First-principles data

Calculations on [SnCl3(H2O)3]⁺(aq) + Cl⁻(aq) ⇌ [SnCl4(H2O)2](aq) + H2O with ωB97M-V/SMD//B3LYP-D4 with no outer waters (remark: this method missed its lab check; the method's mean absolute error on like measurements is 8.1 log units) yield a log10 of the binding constant at 25 °C of 13.2 and a standard Gibbs energy of reaction at 25 °C of -75.5 kJ/mol. Calculations on the aqueous complexation of [Hg(H2O)6]²⁺ by C2H8N2 yielding [Hg(C2H8N2)(H2O)4]²⁺ + 2 H2O (ligand, in any protonation state: ethylenediamine) with ωB97M-V/SMD//B3LYP-D4 with 12 explicit outer waters (remark: this method missed its lab check; the method's mean absolute error on like measurements is 1.8 log units; a structure keeps a stray imaginary mode) yield a log10 of the binding constant at 25 °C of 13.5 and a standard Gibbs energy of reaction at 25 °C of -76.9 kJ/mol. With ωB97M-V/SMD//B3LYP-D4 with 12 explicit outer waters, we obtain for [Ni(NH2OH)2(H2O)4]²⁺ + NH2OH ⇌ [Ni(NH2OH)3(H2O)3]²⁺ + H2O in water (ligand, in any protonation state: hydroxylamine) (remark: this method missed its lab check; the method's mean absolute error on like measurements is 1.8 log units) a log10 of the binding constant at 25 °C of 3.5 and a standard Gibbs energy of reaction at 25 °C of -20.1 kJ/mol. Calculations on aqueous complex formation ([Co(H2O)6]^2+ + C6H5O^- = [Co(C6H5O)(H2O)5]^+ + H2O) (ligand, in any protonation state: phenolate) with ωB97M-V/C-PCM//B3LYP-D4 with no outer waters (remark: the same calculation in ωB97M-V/SMD missed its lab check) yield a log10 of the binding constant at 25 °C of 12.9. Calculations on the reaction [Al(H2O)6]³⁺ + C2H3O2⁻ ⇌ [Al(C2H3O2)(H2O)5]²⁺ + H2O in aqueous solution (ligand, in any protonation state: acetate) with ωB97M-V/C-PCM//B3LYP-D4 with no outer waters (remark: the same calculation in ωB97M-V/SMD missed its lab check) yield a log10 of the binding constant at 25 °C of 22.3. Calculations on the aqueous equilibrium [Y(H2O)8]³⁺ + HPO4²⁻ ⇌ [Y(HPO4)(H2O)8]⁺ (ligand, in any protonation state: phosphate) with LC-ωPBE-D3(BJ)/SMD//B3LYP-D4 with no outer waters (remark: the same calculation in ωB97M-V/SMD missed its lab check; the method's mean absolute error on like measurements is 8.8 log units) yield a log10 of the binding constant at 25 °C of 11.6. With PBE0-D3(BJ)/SMD//B3LYP-D4 with 12 explicit outer waters, we obtain for the complexation equilibrium [AlCl(H2O)5]²⁺ + Cl⁻ ⇌ [AlCl2(H2O)4]⁺ + H2O in water (remark: the same calculation in ωB97M-V/SMD missed its lab check; the method's mean absolute error on like measurements is 2.2 log units; a structure keeps a stray imaginary mode) a log10 of the binding constant at 25 °C of -5.9. Calculations on aqueous complex formation ([Ni(H2O)6]^2+ + H2NSO3^- = [Ni(H2NSO3)(H2O)5]^+ + H2O) (ligand, in any protonation state: sulfamate) with PBE0-D3(BJ)/SMD//B3LYP-D4 with no outer waters (remark: the same calculation in ωB97M-V/SMD missed its lab check; the method's mean absolute error on like measurements is 8.8 log units; a structure keeps a stray imaginary mode) yield a log10 of the binding constant at 25 °C of 5.0. Calculations on complex formation in water (HO2⁻ + [La(H2O)9]³⁺ ⇌ [La(HO2)(H2O)7]²⁺ + 2 H2O) (ligand, in any protonation state: peroxide) with PBE0-D3(BJ)/SMD//B3LYP-D4 with 12 explicit outer waters (remark: the same calculation in ωB97M-V/SMD missed its lab check; the method's mean absolute error on like measurements is 2.2 log units) yield a log10 of the binding constant at 25 °C of 4.3. Calculations on the aqueous complexation of [Sn(H2O)5]²⁺ by C2H3N3 yielding [Sn(C2H3N3)(H2O)3]²⁺ + 2 H2O (ligand, in any protonation state: 1,2,4-triazole) with ωB97M-V/SMD//B3LYP-D4 with no outer waters (remark: this method missed its lab check; the method's mean absolute error on like measurements is 8.1 log units) yield a log10 of the binding constant at 25 °C of 1.2 and a standard Gibbs energy of reaction at 25 °C of -6.6 kJ/mol. With LC-ωPBE-D3(BJ)/SMD//B3LYP-D4 with no outer waters, we obtain for the reaction of [In(NH3)4(H2O)2]³⁺ with NH3 in water to yield [In(NH3)5(H2O)]³⁺ and H2O (remark: the same calculation in ωB97M-V/SMD missed its lab check; the method's mean absolute error on like measurements is 8.8 log units) a log10 of the binding constant at 25 °C of 4.8. With ωB97M-V/C-PCM//B3LYP-D4 with no outer waters, we obtain for the aqueous equilibrium [In(H2O)6]³⁺ + CO3²⁻ ⇌ [In(HCO3)(OH)(H2O)4]⁺ + H2O (ligand, in any protonation state: carbonate) (remark: the same calculation in ωB97M-V/SMD missed its lab check) a log10 of the binding constant at 25 °C of 48.1. With PBE0-D3(BJ)/SMD//B3LYP-D4 with no outer waters, we obtain for ligand substitution in water (C3H5NO2S²⁻ + [Ru(H2O)6]³⁺ ⇌ [Ru(C3H5NO2S)(H2O)3]⁺ + 3 H2O) (ligand, in any protonation state: L-cysteinate) (remark: the same calculation in ωB97M-V/SMD missed its lab check; the method's mean absolute error on like measurements is 8.8 log units) a log10 of the binding constant at 25 °C of 65.0. Calculations on the aqueous equilibrium [In(H2O)6]³⁺ + Br⁻ ⇌ [InBr(H2O)5]²⁺ + H2O with ωB97M-V/SMD//B3LYP-D4 with 12 explicit outer waters plus a DLPNO-CCSD(T) correction found without them (remark: the same calculation in ωB97M-V/SMD missed its lab check; the method's mean absolute error on like measurements is 2.3 log units) yield a log10 of the binding constant at 25 °C of 4.3. With ωB97M-V/C-PCM//B3LYP-D4 with no outer waters, we obtain for the aqueous-phase reaction [Sn(NH3)4]²⁺ + NH3 → [Sn(NH3)5]²⁺ (remark: the same calculation in ωB97M-V/SMD missed its lab check) a log10 of the binding constant at 25 °C of -1.2. With LC-ωPBE-D3(BJ)/SMD//B3LYP-D4 with no outer waters, we obtain for the aqueous equilibrium [Fe(CN)3(H2O)3]⁻ + CN⁻ ⇌ [Fe(CN)4(H2O)2]²⁻ + H2O (ligand, in any protonation state: cyanide) (remark: the same calculation in ωB97M-V/SMD missed its lab check; the method's mean absolute error on like measurements is 8.8 log units; a species may have a lower form) a log10 of the binding constant at 25 °C of 12.3. With PBE0-D3(BJ)/SMD//B3LYP-D4 with 12 explicit outer waters, we obtain for the aqueous equilibrium [Co(NH3)2(H2O)4]²⁺ + NH3 ⇌ [Co(NH3)3(H2O)3]²⁺ + H2O (remark: the same calculation in ωB97M-V/SMD missed its lab check; the method's mean absolute error on like measurements is 2.2 log units) a log10 of the binding constant at 25 °C of 2.3. With ωB97M-V/SMD//B3LYP-D4 with no outer waters, we obtain for the aqueous equilibrium [Mg(H2O)6]²⁺ + SO4²⁻ ⇌ [Mg(SO4)(H2O)5] + H2O (ligand, in any protonation state: sulfate) (remark: this method missed its lab check; the method's mean absolute error on like measurements is 8.1 log units) a log10 of the binding constant at 25 °C of 8.5 and a standard Gibbs energy of reaction at 25 °C of -48.4 kJ/mol. With LC-ωPBE-D3(BJ)/SMD//B3LYP-D4 with no outer waters, we obtain for ligand substitution in water (HPO4²⁻ + [Sc(H2O)7]³⁺ ⇌ [Sc(HPO4)(H2O)5]⁺ + 2 H2O) (ligand, in any protonation state: phosphate) (remark: the same calculation in ωB97M-V/SMD missed its lab check; the method's mean absolute error on like measurements is 8.8 log units) a log10 of the binding constant at 25 °C of 23.8. With DLPNO-CCSD(T)/CBS//B3LYP-D4 plus ωB97M-V/SMD solvation with no outer waters, we obtain for the aqueous equilibrium [Ru(H2O)6]²⁺ + C2O4²⁻ ⇌ [Ru(C2O4)(H2O)4] + 2 H2O (ligand, in any protonation state: oxalate) (remark: the same calculation in ωB97M-V/SMD missed its lab check; the method's mean absolute error on like measurements is 9.5 log units) a log10 of the binding constant at 25 °C of 17.7. Calculations on the complexation equilibrium [Sn(H2O)5]²⁺ + HPO4²⁻ ⇌ [Sn(HPO4)(H2O)3] + 2 H2O in water (ligand, in any protonation state: phosphate) with ωB97M-V/C-PCM//B3LYP-D4 with no outer waters (remark: the same calculation in ωB97M-V/SMD missed its lab check) yield a log10 of the binding constant at 25 °C of 31.8. With PBE0-D3(BJ)/SMD//B3LYP-D4 with no outer waters, we obtain for the aqueous-phase ligand exchange [Cd(H2O)7]²⁺ + C3H2O4²⁻ → [Cd(C3H2O4)(H2O)6] + H2O (ligand, in any protonation state: malonate) (remark: the same calculation in ωB97M-V/SMD missed its lab check; the method's mean absolute error on like measurements is 8.8 log units) a log10 of the binding constant at 25 °C of 9.4. Calculations on the aqueous complexation of [Mn(H2O)6]²⁺ by C2H7NO yielding [Mn(C2H7NO)(H2O)4]²⁺ + 2 H2O (ligand, in any protonation state: ethanolamine) with ωB97M-V/C-PCM//B3LYP-D4 with no outer waters (remark: the same calculation in ωB97M-V/SMD missed its lab check) yield a log10 of the binding constant at 25 °C of 6.4. With PBE0-D3(BJ)/SMD//B3LYP-D4 with no outer waters, we obtain for complex formation in water (C5H7O2⁻ + [In(H2O)6]³⁺ ⇌ [In(C5H7O2)(H2O)4]²⁺ + 2 H2O) (ligand, in any protonation state: acetylacetonate) (remark: the same calculation in ωB97M-V/SMD missed its lab check; the method's mean absolute error on like measurements is 8.8 log units; a structure keeps a stray imaginary mode) a log10 of the binding constant at 25 °C of 20.4.